Calculated properties

tetragonal NiCo2B(110) surface [No. 82] (11.8 Å film) was studied in HSE06 (remark: doubtful: it includes the strain energy of another functional's geometry), where its surface energy σ equals 1.9 J/m2. Within r2SCAN, orthorhombic InLa2Ge(110) surface [No. 38] (9.4 Å film) is found to have a surface energy σ of 0.8 J/m2. Within BEEF-vdW, tetragonal W4VTa(110) surface [No. 123] (8.9 Å film) (remark: doubtful: it includes the strain energy of another functional's geometry) is found to have a surface energy σ of 3.2 J/m2. Within MACE-MPA-0 (machine-learned potential), rhombohedral Al5PAsSb3(11-20) surface [No. 160] (8.4 Å film) is found to have a surface energy σ of 0.5 J/m2. Within PBEsol, tetragonal Sn2InY2(100) surface [No. 127] (11.6 Å film) is found to have a surface energy σ of 0.9 J/m2. Within HSE06, tetragonal ordered Cd0.8Zn0.2Te(100) surface [No. 82] (20.2 Å film) is found to have a surface energy σ of 0.5 J/m2. tetragonal ordered PbS0.5Se0.5(101) surface [No. 141] (10.7 Å film) was studied in LDA (remark: doubtful: it includes the strain energy of another functional's geometry), where its surface energy σ equals 0.4 J/m2. monoclinic RuSrSi2(100) surface [No. 11] (9.0 Å film) was studied in PET-OMAD-S (machine-learned potential), where its surface energy σ equals 1.0 J/m2. Within r2SCAN+D3(BJ)-ATM, tetragonal AlRbO2(110) surface [No. 122] (4.0 Å film) is found to have a surface energy σ of 1.3 J/m2. Within HSE03, hexagonal SnTi2N(11-20) surface [No. 194] (4.7 Å film) (remark: doubtful: it includes the strain energy of another functional's geometry) is found to have a surface energy σ of 1.6 J/m2. Within BEEF-vdW, monoclinic CuRh5(010) surface [No. 12] (5.6 Å film) (remark: doubtful: it includes the strain energy of another functional's geometry) is found to have a surface energy σ of 2.1 J/m2. rhombohedral ZnLa3N(11-20) surface [No. 167] (14.1 Å film) was studied in PBEsol, where its surface energy σ equals 1.0 J/m2. tetragonal Au4Mn3(110) surface [No. 139] (9.3 Å film) was studied in PBEsol (remark: not the ground state), where its surface energy σ equals 1.2 J/m2. Within PET-OMat-S (machine-learned potential), the (010) surface of Ti2AgAl3 [Cmmm] (12.4 Å film) is found to have a surface energy σ of 1.7 J/m2. monoclinic Sn2Te5(100) surface [No. 12] (5.8 Å film) was studied in PBEsol, where its surface energy σ equals 0.1 J/m2. tetragonal Sn2Pb3SeTe4(100) surface [No. 139] (8.9 Å film) was studied in r2SCAN+rVV10 (remark: doubtful: it includes the strain energy of another functional's geometry), where its surface energy σ equals 0.4 J/m2.